According to HSE06 on r²SCAN geometries, a Zn atom (bonded to 4 O; 3.42 Å from the defect) at interstitial H (charge -1; as H on metal; nearest metals In at 1.8 Å, In at 1.9 Å, Zn at 2.7 Å, Zn at 3.4 Å and In at 3.4 Å) in amorphous InGaZnO_x (In/Ga/Zn molar ratio 5/1/3) (remark: such values missed their lab check; a learned potential made the glass; usually not the lowest form at this charge; includes a lasting rearrangement of the glass) has a quadrupole coupling C_Q of ⁶⁷Zn of -19.0 MHz.

At the HSE06 on r²SCAN geometries level, a Ga atom (with a share of the trapped electrons; neighbours O at 1.87 and 1.92 Å; H at 1.69 Å; nearest metal Ga at 2.47 Å; 1.69 Å from the defect) at an O vacancy with one H 2.8 Å away (charge -1; as H on metal; the missing O was bonded to 3 Ga; the metals nearest to the vacant site are Ga at 1.5 Å, Ga at 1.7 Å, Ga at 2.2 Å, Ga at 3.2 Å and Ga at 3.3 Å) in amorphous InGaO_x (In/Ga = 1/5) (remark: such values missed their lab check; a learned potential made the glass; metals trap two of the electrons, and in HSE06 such forms are almost never as stable as charge +1) shows a quadrupole coupling C_Q of ⁷¹Ga of -21.6 MHz and a field-gradient asymmetry η of 0.77.

At the r²SCAN+rVV10 level, initially bare Cu(100), after adsorbing 1.0 F per nm² (1.01 nm² cell) shows a mean Bader charge before the modification (surface Cu bonded to 1 F of the added atoms) of -0.02 e, a mean Bader charge after the modification (surface Cu bonded to 1 F of the added atoms) of 0.25 e, a mean length of the intact back bonds to Cu before the modification (surface Cu bonded to 1 F of the added atoms) of 2.499 Å and a mean length of the intact back bonds to Cu after the modification (surface Cu bonded to 1 F of the added atoms) of 2.546 Å.

At the transition-state theory on RPBE with r²SCAN+rVV10's prefactor level, a single Cr adatom at a triangular-microfacet step edge (B step) on the (111) face of Ir (remark: the same calculation in r2SCAN+rVV10 missed its lab check on barriers) shows a rate per path of hopping along the step's foot (25 °C) of 3.9e+06 s⁻¹, a rate per path of hopping along the step's foot (100 °C) of 5.4e+07 s⁻¹, a rate per path of hopping along the step's foot (250 °C) of 1.1e+09 s⁻¹ and a rate per path of hopping along the step's foot (400 °C) of 5.6e+09 s⁻¹.

At the r²SCAN on HSE06 geometries level, silver on the gallium site (Ag_Ga) in wurtzite GaN (charge +1, spin 3/2, about C3v symmetry, nucleus: N with 4 Ga at 1.93 to 1.96 Å, 4.93 Å from the atom with the most spin, mean of 6 alike) shows a quadrupole coupling eQVzz/h of ¹⁴N of 0.18 MHz and a net spin on the atom (in its Voronoi cell) of 0.040 electrons.

According to DD-r²SCAN, a carbon–phosphorus defect pair (C_O–P_Si) in α-quartz O2Si (minimum-energy configuration at every charge state) (remark: the supercell may bias an open shell's anisotropy; not checked against measurements) has a slope of the formation energy with tensile biaxial strain in the (001) plane (charge +1, Fermi level at the valence band top) of 10 meV/%, a slope of the formation energy with tensile strain under uniaxial stress along [100] (charge +1, Fermi level at the valence band top, minimum over orientations) of -18 meV/% and a slope of the formation energy with tensile strain under uniaxial stress along [100] (charge +1, Fermi level at the valence band top, maximum over orientations) of 27 meV/%.

According to r²SCAN on HSE06 geometries, a tellurium–oxygen defect pair (Te_Si–O_i) in diamond cubic Si (charge +1, spin 1/2, about Cs symmetry, nucleus: Si with 3 Si at 2.33 to 2.34 Å and 1 Te at 2.58 Å, 4.44 Å from the atom with the most spin) (remark: probably depends on the cell's size; the isotropic part lacks core polarization) has an isotropic ²⁹Si hyperfine coupling a of -13.4 MHz and an axial ²⁹Si hyperfine coupling b (A∥ = a + 2b) of -7.58 MHz.

At the PBEsol on HSE06 geometries level, a silicon–vacancy defect pair (Si_Hf–V_O) in ferroelectric orthorhombic HfO2 (charge -3, spin 1/2, on the O site with 3 Hf at a mean 2.10 Å, about C1 symmetry, nucleus: O with 3 Hf at 2.06 to 2.11 Å, 2.93 Å from the atom with the most spin) (remark: the electron may be partly the host's own) shows an isotropic ¹⁷O hyperfine coupling a of -14.1 MHz, an axial ¹⁷O hyperfine coupling b (A∥ = a + 2b) of -1.30 MHz and a net spin on the atom (in its Voronoi cell) of 0.021 electrons.

According to rev-vdW-DF2, the reaction Ru(CH2CHCH2)2(cod)* → Ru(CH2CHCH2)(cod)* + CH2CHCH2* on Ru(0001) precovered with 7.5 NH per nm² (1.59 nm² cell, cod: 1,5-cyclooctadiene) (remark: this method missed its lab check on clean surfaces' barriers; the layer has a lower arrangement that the search missed; it binds differently on the clean surface; the clean surface's value is doubtful) has an energy of the transition state less that on the clean surface, both relative to the gas of 1.54 eV.

According to r²SCAN on HSE06 geometries, an aluminum–silicon defect pair (Al_Zr–Si_Zr) in baddeleyite (O2Zr) (charge 0, spin 1/2, about C1 symmetry, nucleus: O with 1 Si at 1.66 Å and 2 Zr at 2.21 to 2.78 Å, 2.12 Å from the atom with the most spin) (remark: a lower, rearranged state exists; in a test radical the isotropic part was over 25% off the all-electron value) has an isotropic ¹⁷O hyperfine coupling a of -87.4 MHz and an axial ¹⁷O hyperfine coupling b (A∥ = a + 2b) of -62.1 MHz.

According to RPBE on rescaled r²SCAN geometries, an isolated [100] wire in vacuum, 0.93 nm in diameter, of Si2Zr (Cmcm) (15 atoms per unit cell, composition Zr5Si10) (remark: partly reconstructed from the ideal cut; its moments gain little, and may vanish with more k-points) has a density of states at the Fermi level of 0.464 states/(eV atom).

According to r²SCAN with half a core hole, an O atom (of a hydroxyl; neighbours Zn at 1.99 Å (which has 5 O), In at 2.25 Å (6 O), In at 2.33 Å (5 O); H at 0.988 Å; 0.99 Å from the defect) at interstitial H (charge +1; as a hydroxyl; nearest metals Zn at 2.5 Å, In at 2.8 Å, In at 2.9 Å, In at 2.9 Å and In at 3.0 Å) in amorphous InGaZnO_x (In/Ga/Zn molar ratio 10/1/1) (1 eV line broadening, absolute energy scale set by the measured peak of ZnO) (remark: not checked against measurements; a learned potential made the glass) has a peak cross-section of the O K-edge absorption (1st of 2 peaks) of 0.60 Mb and a peak cross-section of the O K-edge absorption (2nd of 2 peaks) of 1.52 Mb.

At the PBEsol level, the band of the Hf-Cl stretch of Cl bonded to Hf (the higher in wavenumber of 2 such; one mode per cell) at the reacting site before the step O-H* + O-HfCl3* → (O)2HfCl2* + HCl (earlier: HfCl4 binds at O-H and loses Cl as HCl) on OH-terminated amorphous InGaZnO4 (6.9 OH nm⁻²) (supercell cross-section 1.2 nm²) (remark: one small patch, and a learned potential made the glass) shows a mean length of the stretching bonds of 2.317 Å.

According to HSE06, vanadium on the tin site in rutile O2Sn (P4_2/mnm) (minimum-energy configuration at every charge state) (remark: not checked against measurements) has a relaxation volume (charge -1, Fermi level at the valence band top) of -2.6 Å³ and a relaxation volume (charge -1, Fermi level at the conduction band bottom) of -11.4 Å³.

At the G0W0 from r²SCAN + r²SCAN relaxation energies level, interstitial Co in MgAl2O4 spinel (Fd-3m) (remark: a lower state may be missing; less sure for a partly filled d or f shell; an unsure finite-size correction; the carriers may be the host's own; a charge may not be stable; the host's gap may be too narrow; not converged with the cell's size; not checked against measurements) shows a transition level above valence band (+4/+3) of 0.81 eV.

At the binary-encounter-Bethe (BEB) theory on G0W0 levels//ωB97X-D3(BJ) level, gaseous GaMeEt (name: ethyl(methyl)gallium) (remark: not checked against measurements) shows an electron-impact ionization rate coefficient (Maxwellian electrons, kT = 2 eV) of 7.5e-16 m³/s, an electron-impact ionization rate coefficient (Maxwellian electrons, kT = 3 eV) of 4.2e-15 m³/s, an electron-impact ionization rate coefficient (Maxwellian electrons, kT = 5 eV) of 2.2e-14 m³/s and an electron-impact ionization rate coefficient (Maxwellian electrons, kT = 10 eV) of 1e-13 m³/s.

According to r2SCAN, Pt segregant at the coincidence interface between Mo(110) and β-Si3N4(0001) (substituting at the most open Mo lattice site, areal density one solute per 1.05 nm², 15:2 cell matching, rotation angle 19.5°, Si3N4 in-plane strains of 3.6% and 1.5%) (remark: not checked against measurements; an idealized interface, with no sites tried inside the Si3N4) has a segregation energy from a substitutional site in bulk Mo (negative if bound) of -0.79 eV.

At the r²SCAN+rVV10//rev-vdW-DF2 level, CHCN adsorbed on the Al/Ru termination of RuAl(110) (remark: the same calculation in rev-vdW-DF2 missed its lab check; the slab's lower magnetic state isn't used) shows a formation energy (against CH4(g), NH3(g) and H2(g)) of 3.45 eV.

At the r²SCAN-D4//ωB97X-D3(BJ) level, an intermediate of the gas-phase ligand exchange Ni(acac)2 + Al(CH3)2Cl → Ni(acac)Cl + Al(acac)(CH3)2 (triplet, with both the old and the new bonds; acac: acetylacetonate) (remark: not checked against measurements; a ground state's spin is unsure) shows an enthalpy at 298 K relative to the separated reactants of -153.5 kJ/mol.

At the HSE06+rVV10 on r²SCAN+rVV10 geometries level, single Sc atom on suspended h-BN monolayer with a tetravacancy centred on one N whose 6 edge atoms are each terminated by one H (landing site, 74 atoms in the sheet supercell) shows a highest filled level relative to the vacuum (on the atom's side) of -3.67 eV and a lowest empty level relative to the vacuum (on the atom's side) of -1.76 eV.

At the harmonic transition-state theory on RPBE//rev-vdW-DF2 level, the reaction Mo(cyclo[C(CHCH3)CHCHCHCHCH])(PhEt)* → Mo(PhEt)* + cyclo[C(CHCH3)CHCHCHCHCH]* on Mo(111) (PhEt: ethylbenzene) (remark: an adsorbate's ring lies on the surface, and has nearly left its metal; the barrier may be too low, as DFT didn't follow the whole path) shows a log10 of the forward rate constant in s⁻¹ (200 °C) of 8.2, a log10 of the forward rate constant in s⁻¹ (300 °C) of 9.0 and a log10 of the forward rate constant in s⁻¹ (400 °C) of 9.6.

According to r²SCAN+rVV10 on rescaled rev-vdW-DF2 geometries, diffusion of subsurface O toward the Pt(111) surface (most weakly bound atom of a 14.8 atoms/nm² O adlayer (7 per cell), the rest remaining adsorbed, from its most stable site at a depth of 2.15–4.3 Å to its most stable subsurface site within 2.15 Å of the surface) (remark: not checked against measurements; metastable, as a structure with a displaced host atom lies lower; the saddle leads to a state with a displaced host atom; not the effective barrier, as the route passes a lower minimum that would trap the atom) has an energy of the saddle point relative to the starting site (without zero-point energy) of 0.69 eV.

At the RPBE//rev-vdW-DF2 level, the reaction AlH3(N(CH3)3)* → AlH2(N(CH3)3)* + H* on Al-terminated θ-CuAl2(001) precovered with 6.2 I per nm² (cell cross-section 1.46 nm^2) (remark: the layer rearranges into a higher form than its reference, and a lower one may exist; the reactant is unbound in this method, so this means little) shows an activation barrier from the adsorbed reactant of 0.47 eV.

At the r2SCAN level, Al on Si's site next to O on N's site in Si2N2O (Cmc21) (charge 0) (remark: such values missed their lab check) shows an initial-state O 1s binding-energy shift from the perfect crystal (one atom 0.9 Å from the defect's centre) of 1.77 eV, an initial-state O 1s binding-energy shift from the perfect crystal (one atom 2.2 Å from the defect's centre) of -0.94 eV, an initial-state N 1s binding-energy shift from the perfect crystal (one atom 2.2 Å from the defect's centre) of -0.73 eV, an initial-state N 1s binding-energy shift from the perfect crystal (one atom 2.3 Å from the defect's centre) of -0.75 eV, an initial-state Si 2p binding-energy shift from the perfect crystal (mean over 2 atoms 2.3 Å from the defect's centre) of 0.74 eV and an initial-state O 1s binding-energy shift from the perfect crystal (one atom 2.8 Å from the defect's centre) of 0.35 eV.

According to r²SCAN ΔSCF, a Ga atom (with a share of the trapped electrons; neighbours O at 1.94, 1.96 and 1.99 Å; nearest metal Zn at 2.49 Å; 2.6 Å from the defect) at interstitial H (charge -1; as a hydroxyl; nearest metals Ga at 2.4 Å, Ga at 2.5 Å, Ga at 2.5 Å, Ga at 2.6 Å and Zn at 2.6 Å) in amorphous GaZnO_x (Ga/Zn = 5/1) (remark: not checked against measurements; a learned potential made the glass; metals trap two of the electrons; includes a lasting rearrangement of the glass; without the cell's charged background, about 0.2 eV higher per unit of positive charge) has a core-level Ga 2p binding-energy shift (relative to its element's mean in the defect-free film) of -0.27 eV.

According to HSE06, N on B's site in BN (F-43m) (charge -1, spin 1/2, about Cs symmetry, nucleus: N with 1 N at 1.43 Å and 3 B at 1.54 to 1.61 Å, 2.87 Å from the atom with the most spin, mean of 2 alike) has a principal ¹⁴N hyperfine value (smallest in size) of 1.48 MHz, a principal ¹⁴N hyperfine value (middle in size) of 1.83 MHz, a principal ¹⁴N hyperfine value (largest in size) of 10.6 MHz and a core-polarization part of the isotropic ¹⁴N hyperfine coupling of -2.17 MHz.

According to RPBE//rev-vdW-DF2, SiI2OCH(CH3)2* dissociation to SiIOCH(CH3)2* and I* on C54-phase TiSi2(131) with mixed Si/Ti termination (indexed with a < b < c) has an activation barrier from the adsorbed reactant of 0.01 eV.

At the r²SCAN+rVV10 level, an O atom (in ClMoO2; bonded to Mo, and to Co of the surface) of the adsorbed product of the step MoO2Cl2 → MoO2Cl* + Cl* on pristine Co(0001) (surface coverage 1.19 nm⁻²) (remark: the product may have lower forms) shows a bond length O-Mo of 1.75 Å, a bond length O-Co (to the surface) of 2.02 Å and a height above the adsorbate-free surface's top heavy atom of 2.2 Å.

At the RPBE level, Cu in place of Si at the coincidence heterointerface of tetragonal MoSi2(110) and O-terminated trigonal α-quartz SiO2(0001) (interfacial solute density of one atom per 1.59 nm², 9:7 surface cells in coincidence at 19°, SiO2 side strained by 4.4% and 4%) (remark: not checked against measurements; an idealized interface, with no sites tried inside the SiO2; the partner has distorted) shows a segregation energy from a substitutional site in bulk MoSi2 (negative if bound) (most stable site) of -0.61 eV.

According to LAK on r²SCAN geometries, an O atom (bonded to 2 Ga and 1 Zn; 3.03 Å from the defect) at interstitial H (charge +1; as a hydroxyl; nearest metals Ga at 2.2 Å, Ga at 2.4 Å, Ga at 2.6 Å, Ga at 3.1 Å and Zn at 3.3 Å) in amorphous Ga-Zn oxide (Ga:Zn = 2:1) (remark: such values missed their lab check; a learned potential made the glass) has a quadrupole coupling C_Q of ¹⁷O of 4.48 MHz.

According to RPBE//r²SCAN+rVV10, the reaction H(g) + NH2* → NH* + H2(g) (abstraction by a radical) at a surface C atom at a step's edge on otherwise H-covered 4H-SiC(0001) with bilayer steps (a neighbouring C bears H, 2.62 nm² cell) (remark: not checked against measurements) has an adsorption energy before reaction (negative if bound) of 0.01 eV, a reaction energy (from the separated reactants to the adsorbed products, before desorption) of -0.73 eV and a desorption energy of the gaseous product of -0.02 eV.

At the r2SCAN level, the platinum interstitial (Pt_i) in cuprite (Cu2O) shows a distance from the Pt atom to its nearest neighbour, O (charge 0) of 2.05 Å.